Simulation summary

With self-consistent phonons (a learned potential corrected by r2SCAN, on DFT's structure as the potential relaxed it when warm), we obtain for NbSi (Cmcm) (temperature: 300) a static frequency of the softest supercell mode at 300 K from SCPH with an r2SCAN-corrected MLIP of 47 cm-1, a SCPH static frequency of the lowest cell-doubling phonon at 300 K with an r2SCAN-corrected MLIP of 56 cm-1, a static frequency of the lowest Γ-point optical phonon at 300 K from SCPH with an r2SCAN-corrected potential of 187 cm-1, an anharmonicity score σ^A with quantum zero-point fluctuations at 300 K from SCPH using an r2SCAN-corrected machine-learned potential of 0.31, a volume at 300 K from SCPH with an r2SCAN-corrected machine-learned potential of 15.49 Å3/atom and a vibrational contribution to the free energy at 300 K by SCPH with an interatomic potential corrected to the r2SCAN level of 16.8 meV/atom.